{"formula": "ordered K0.5Na0.5TaO3", "sg": "Amm2, orthorhombic", "case": "neutral oxygen-site vacancy (V(O)) (2-fold site), 40-atom host supercell", "xc": "DD-r²SCANH", "remark": "doubtful: the moment doesn't fit the electron count, so bands are partly filled on this k-mesh", "calculated largest energy gap near the Fermi level [eV]": 2.715, "calculated E_LUMO − E_HOMO [eV]": 0.000, "M_tot per cell [μB]": 1.25, "largest on-site spin moment [μB]": 0.136}
{"formula": "CdZn5S4Te2", "sg": "P3m1, trigonal", "case": "substitutional selenium on the tellurium site (Se(Te)) (site 1 of 2), site fraction 1/8", "xc": "HSE06", "calculated largest energy gap near the Fermi level [eV]": 1.215, "calculated E_LUMO − E_HOMO [eV]": 1.215}